[DFT-r2SCAN] Sr2Ir4SnAs3 (P-4m2): 400–700 nm absorption cross section per volume of a sphere in water in the small-particle limit = 21 μm²/μm³, 700–1350 nm absorption cross section per volume of a sphere in water in the small-particle limit = 5.8 μm²/μm³
[DFT-r2SCAN] PtInGa (Pnma): 400–700 nm absorption cross section per volume of a sphere in water in the small-particle limit = 27 μm²/μm³, 700–1350 nm absorption cross section per volume of a sphere in water in the small-particle limit = 2.1 μm²/μm³
[DFT-r2SCAN] Mg2ZnIn8 (P4/mmm): 400–700 nm absorption cross section per volume of a sphere in water in the small-particle limit = 4.2 μm²/μm³, 700–1350 nm absorption cross section per volume of a sphere in water in the small-particle limit = 1.2 μm²/μm³
[r²SCAN+rVV10] TaSeBr (C2/m): 400–700 nm absorption cross section per volume of a sphere in water in the small-particle limit = 6.0 μm²/μm³, 700–1350 nm absorption cross section per volume of a sphere in water in the small-particle limit = 7.0 μm²/μm³
[DFT-r2SCAN] Rh2MnSi (Fm-3m): 400–700 nm absorption cross section per volume of a sphere in water in the small-particle limit = 14 μm²/μm³, 700–1350 nm absorption cross section per volume of a sphere in water in the small-particle limit = 7.4 μm²/μm³
[DFT-r2SCAN] Ni6AlGe (P4/mmm): 400–700 nm absorption cross section per volume of a sphere in water in the small-particle limit = 17 μm²/μm³, 700–1350 nm absorption cross section per volume of a sphere in water in the small-particle limit = 2.7 μm²/μm³
[DFT-r2SCAN] Ti3NbRh4 (Pmma): 400–700 nm absorption cross section per volume of a sphere in water in the small-particle limit = 11 μm²/μm³, 700–1350 nm absorption cross section per volume of a sphere in water in the small-particle limit = 4.6 μm²/μm³
[DFT-r2SCAN] BaPd3Ag9 (C2/m): 400–700 nm absorption cross section per volume of a sphere in water in the small-particle limit = 28 μm²/μm³, 700–1350 nm absorption cross section per volume of a sphere in water in the small-particle limit = 5.2 μm²/μm³
[DFT-r2SCAN] Y2AuAs (Cmcm): 400–700 nm absorption cross section per volume of a sphere in water in the small-particle limit = 17 μm²/μm³, 700–1350 nm absorption cross section per volume of a sphere in water in the small-particle limit = 9.0 μm²/μm³
[DFT-r2SCAN] tau-Hf2Ni21B6: 400–700 nm absorption cross section per volume of a sphere in water in the small-particle limit = 16 μm²/μm³, 700–1350 nm absorption cross section per volume of a sphere in water in the small-particle limit = 5.4 μm²/μm³
[DFT-r2SCAN] Sr3Pd4Ge2 (C2/m): 400–700 nm absorption cross section per volume of a sphere in water in the small-particle limit = 26 μm²/μm³, 700–1350 nm absorption cross section per volume of a sphere in water in the small-particle limit = 7.0 μm²/μm³
[DFT-r2SCAN] MgHfRh2 (P4/mmm): 400–700 nm absorption cross section per volume of a sphere in water in the small-particle limit = 20 μm²/μm³, 700–1350 nm absorption cross section per volume of a sphere in water in the small-particle limit = 4.7 μm²/μm³